DFT results

Q: What does r2SCAN+rVV10 give for triclinic Na3VO2(HIO6)·5H2O (#2)?
A: The mean Bader charge on sodium atoms is 0.89 e, the mean Bader charge on vanadium atoms is 2.27 e, the mean Bader charge on hydrogen atoms is 0.62 e, the mean Bader charge on iodine atoms is 3.62 e and the mean Bader charge on oxygen atoms is -1.19 e.

Task: estimate the r2SCAN+rVV10 result for monoclinic BaSr2MgCl8 (#10).
Answer: mean Bader charge on barium atoms 1.63 e, mean Bader charge on strontium atoms 1.64 e, mean Bader charge on magnesium atoms 1.75 e and mean Bader charge on chlorine atoms -0.83 e

Q: What does r²SCAN give for tetragonal Ca5AgAu4 (#123)?
A: The mean Bader charge on calcium atoms is 1.38 e, the mean Bader charge on silver atoms is -1.18 e and the mean Bader charge on gold atoms is -1.43 e.

Task: estimate the r²SCAN result for In6GaSn5 (Immm).
Answer: mean Bader charge on indium atoms 0.16 e, mean Bader charge on gallium atoms -0.20 e and mean Bader charge on tin atoms -0.15 e

Q: What does r2SCAN+rVV10 give for triclinic La6RhBr10 (#2)?
A: The mean Bader charge on lanthanum atoms is 1.65 e, the mean Bader charge on rhodium atoms is -2.50 e and the mean Bader charge on bromine atoms is -0.74 e.

Task: estimate the r²SCAN result for monoclinic Cu2SiS3.
Answer: mean Bader charge on copper atoms 0.55 e, mean Bader charge on silicon atoms 2.56 e and mean Bader charge on sulfur atoms -1.22 e

Q: What does r2SCAN+rVV10 give for SnSO4 (Pnma)?
A: The mean Bader charge on tin atoms is 1.60 e, the mean Bader charge on sulfur atoms is 4.06 e and the mean Bader charge on oxygen atoms is -1.41 e.

Task: estimate the r²SCAN result for orthorhombic NiPd3Ga2 (#72).
Answer: mean Bader charge on nickel atoms -0.10 e, mean Bader charge on palladium atoms -0.33 e and mean Bader charge on gallium atoms 0.55 e